Compound	System	Method	Remark	298 K enthalpy referenced to the isolated reactants [kJ mol⁻¹]
reactant complex of the gas-phase oxygen transfer Ir(EtCp)(CO) + N2O → IrO(EtCp)(CO) + N2	S = 1	r2SCAN-D4//ωB97X-D3(BJ)	not checked against measurements; strong spin-orbit coupling is left out	-31.6